Computed values

1. ZrTi6N7 [C2/m], -0.75% biaxial strain in the (001) plane: GGA-PBE density of states within about 0.4 eV of the Fermi level 0.399 states/eV per atom
2. Ag12 Sb1 Sn3 [Pmm2]: LDA density of states within about 0.4 eV of the Fermi level 0.266 states/eV per atom
3. Hf1 Re2 [P63/mmc], ε_biax = +0.75% in the (0001) plane: r²SCAN density of states within about 0.4 eV of the Fermi level 0.791 states/eV per atom, energy relative to the unstrained cell 2.604 meV/atom, mean in-plane stress, positive in tension 3.298 GPa
4. AlB2As3 [P-3m1], at 1.5 GPa: PBEsol+D3(BJ) density of states within about 0.4 eV of the Fermi level 0.329 states/eV per atom
5. Pt2 Sn1 Ta1 Te8 [P2/m], ε_biax = -0.75% in the (001) plane: r2SCAN+D3(BJ) density of states within about 0.4 eV of the Fermi level 0.517 states/eV per atom, energy relative to the unstrained cell 0.749 meV/atom, mean in-plane stress, positive in tension -0.510 GPa
6. T-lanthanum cuprate [I4/mmm]: r²SCAN density of states within about 0.4 eV of the Fermi level 0.147 states/eV per atom
7. Se1 Te1 V1 [P3m1], at the lattice parameters of MoSeTe: PBE+D3(BJ) density of states within about 0.4 eV of the Fermi level 0.584 states/eV per atom, spin polarisation near the Fermi level -23.35 %, largest spin moment on one atom 0.870 μB
8. C4 Hf2 Nb1 Ta1 [Imma], ordered Imma structure with 62% unlike-atom pairs: GGA-PBE density of states within about 0.4 eV of the Fermi level 0.279 states/eV per atom
9. CrSe2 [Fd-3m]: LDA density of states within about 0.4 eV of the Fermi level 0.677 states/eV per atom, spin polarisation near the Fermi level 68.21 %, largest spin moment on one atom 2.278 μB
10. S1 Se7 Sn1 W3 [P3m1]: PBE+D3(BJ) density of states within about 0.4 eV of the Fermi level 0.172 states/eV per atom
11. Al2 C4 Mo3 Nb3 [P-3m1], -1% uniaxial deformation along [11-20]: GGA-PBE density of states within about 0.4 eV of the Fermi level 0.493 states/eV per atom, energy relative to the unstrained cell 1.394 meV/atom, uniaxial stress, positive in tension -3.368 GPa
12. Al6 Co2 Rh1 Ru3 [Cmmm], ε_biax = +0.8% in the (001) plane: GGA-PBEsol density of states within about 0.4 eV of the Fermi level 0.641 states/eV per atom, energy relative to the unstrained cell 1.882 meV/atom, mean in-plane stress, positive in tension 2.983 GPa
13. δ-molybdenum mononitride [P63mc]: optB88-vdW density of states within about 0.4 eV of the Fermi level 0.397 states/eV per atom
14. ZrTiSi2 [Pm]: rSCAN density of states within about 0.4 eV of the Fermi level 0.332 states/eV per atom
15. Nb1 O8 Ti3 [P2/m]: GGA-PBE (remark: doubtful) density of states within about 0.4 eV of the Fermi level 0.320 states/eV per atom
16. S2 Se2 Ta1 W1 [P3m1], -1.2% uniaxial deformation along [1-100]: PBE+D3(BJ) (remark: doubtful: the average over energy may be far from the value at the Fermi level itself, and can even change the other way) density of states within about 0.4 eV of the Fermi level 0.355 states/eV per atom
17. spinel CuCr2Se4, under uniaxial strain of +1.6% in the [001] direction, other dimensions fixed: GGA-PBE density of states within about 0.4 eV of the Fermi level 0.335 states/eV per atom, spin polarisation near the Fermi level 61.91 %, largest spin moment on one atom 3.000 μB [lab value: unstrained CuCr2Se4 (spinel, Fd-3m): ordered moment 2.3179 μB (for Cr, 298 K, B site)]
18. C3 N3 Ta5 Ti1 [Imm2]: GGA-PBE density of states within about 0.4 eV of the Fermi level 0.438 states/eV per atom
19. CoAl (cobalt aluminide) [R-3m], opposite spins on successive (11-20) layers: GGA-PBE density of states within about 0.4 eV of the Fermi level 1.087 states/eV per atom, largest spin moment on one atom 0.000 μB, energy relative to the ferromagnetic start 22.19 meV per Co atom
20. W4Hf3Si5 [Cm], +1.5% biaxial strain in the (001) plane: optB88-vdW density of states within about 0.4 eV of the Fermi level 0.518 states/eV per atom, energy relative to the unstrained cell 5.795 meV/atom, mean in-plane stress, positive in tension 3.619 GPa
21. Al2 N3 Ru1 [Pmmn]: GGA-PBE density of states within about 0.4 eV of the Fermi level 0.325 states/eV per atom
22. Mo5Si3 [I4/mcm], on the lattice of Mo5Ge3: LDA density of states within about 0.4 eV of the Fermi level 0.659 states/eV per atom
23. Sb4NCl [P3m1]: optB88-vdW density of states within about 0.4 eV of the Fermi level 0.387 states/eV per atom
24. Ru7 Ta5 Ti2 [P4/mmm], ε_biax = +0.75% in the (001) plane: GGA-PBEsol density of states within about 0.4 eV of the Fermi level 0.860 states/eV per atom, energy relative to the unstrained cell 1.190 meV/atom, mean in-plane stress, positive in tension 1.884 GPa